Calculated properties

Q: What does r²SCAN give for Ti3Mn2Si3 (P63/mcm)?
A: The net magnetic moment μ is 0.42 Bohr magnetons per atom.

Task: estimate the r²SCAN result for K₃BN₂ (P2₁/c) (NM calculation).
Answer: enthalpy of formation -0.57 eV atom⁻¹

Q: What does r²SCAN give for Ba₃SrCu₂Se₄ (P6₃22)?
A: The enthalpy of formation is -1.54 eV atom⁻¹.

Task: estimate the r²SCAN result for L12 MnNi3 (Pm-3m).
Answer: bulk modulus K 190 GPa

Q: What does r²SCAN give for ZrOS (Pnma)?
A: The bulk modulus K is 105 GPa.

Q: What does r²SCAN give for Na₂Mn₂GaTe₅ (C2) (remark: the magnetic order is undecided)?
A: The net magnetic moment μ is 0.90 Bohr magnetons per atom.

Q: What does r2SCAN+rVV10 give for Fr₂CsSb (Fm3̄m)?
A: The modulus of rigidity is 5 GPa and the modulus of elasticity is 14 GPa.

Q: What does r2SCAN+rVV10 give for CuNiCoSnS₄ (P2₁)?
A: The enthalpy of formation is -0.43 eV atom⁻¹.

Q: What does HSE give for 1T-SnSe2 (P-3m1)?
A: The calculated electronic band gap is 1.30 eV.
In experiments on it, the band gap is 1.0 eV (CdI2 type (C6), indirect).

Q: What does r²SCAN give for Sr₄TaP (F4̄3m)?
A: The enthalpy of formation is -0.25 eV atom⁻¹.

Task: estimate the r2SCAN+rVV10 result for AlSi₂C₂N (Cmc2₁).
Answer: modulus of rigidity 172 GPa and modulus of elasticity 411 GPa

Task: estimate the r2SCAN+rVV10 result for the (121) surface of In2TeS4 (I4/m).
Answer: γ_surf 0.47 J/m^2

Task: estimate the r²SCAN result for HfFeCu2 (Pmmn).
Answer: enthalpy of formation -0.01 eV atom⁻¹

Task: estimate the r²SCAN result for Fe3Co4Zn (P4/mbm).
Answer: density 8.48 g/cm3, energy above the lowest-energy combination of other phases 24 meV atom⁻¹, cohesive energy (E_coh) 4.45 eV atom⁻¹ and total DOS at the Fermi energy 0.24 per eV per atom

Q: What does r²SCAN give for AlNb₃O₆ (P6₃/mcm)?
A: The calculated minimum direct band gap is 1.35 eV.

Q: What does GGA-PBEsol give for V4PtGa3 (P-4m2)?
A: The enthalpy of formation is -0.33 eV atom⁻¹.

Q: What does r²SCAN give for Cs₃Na₂Al₃TiF₁₈ (Cm)?
A: The volume is 17.6 Å³/atom.

Q: What does r2SCAN+rVV10 give for FeScGeSe₅ (P1̄)?
A: The maximum local magnetic moment is 3.40 μ_B, the saturation magnetization is 0.00 T and the energy advantage of parallel spin alignment over the best alternative arrangement is -197 meV per magnetic atom.

Task: estimate the r2SCAN+U result for CoSnO4 (Pbcn).
Answer: density 6.50 g/cm3 and energy above the lowest-energy combination of other phases 105 meV atom⁻¹

Task: estimate the r2SCAN+rVV10 result for Zr₃O₇ (P1̄).
Answer: density 5.31 g/cm3, energy above the lowest-energy combination of other phases 45 meV atom⁻¹ and cohesive energy (E_coh) 7.17 eV atom⁻¹

Task: estimate the r²SCAN result for the Ti₄ZnN₂(011) surface (Cmcm).
Answer: γ_surf 2.23 J/m^2

Task: estimate the r²SCAN result for the Mn₂Pd₆B(201) surface (P4/mmm).
Answer: γ_surf 1.61 J/m^2

Task: estimate the r2SCAN+U result for BaMnCrO₆ (P2₁/c).
Answer: volume 15.0 Å³/atom

Q: What does r2SCAN+U give for FeVF₅ (P4₂/mnm)?
A: The net magnetic moment μ is 0.00 Bohr magnetons per atom.